crystal; space group; case; theory; result
Ba2HfPbO6; No. 123; -; DFT (PBE); "D_calc 8.075 g/cm^3; mean nearest-neighbour (NN) spacing 2.288 Å; lattice parameter a 4.271 Å; unit-cell edge length c 8.525 Å; mean bond length between the Hf site and its 6 nearest neighbours 2.113 Å"
AlSbSeTe2; No. 160; -; rev-vdW-DF2; "D_calc 5.751 g/cm^3; mean nearest-neighbour (NN) spacing 2.834 Å; lattice parameter a 4.048 Å; unit-cell edge length c 29.48 Å; mean bond length between the Al site and its 6 nearest neighbours 2.764 Å"
TaNb3P4; P1; P1 order with 44% unlike pairs; DFT (PBE); "D_calc 7.596 g/cm^3; mean nearest-neighbour (NN) spacing 2.538 Å; lattice parameter a 6.183 Å; b 6.683 Å; unit-cell edge length c 7.471 Å"
TiCo6Ge6; No. 191; -; DFT (PBEsol); "D_calc 8.532 g/cm^3; mean nearest-neighbour (NN) spacing 2.420 Å; lattice parameter a 4.963 Å; unit-cell edge length c 7.639 Å; mean bond length between the Ti site and its 20 nearest neighbours 2.990 Å"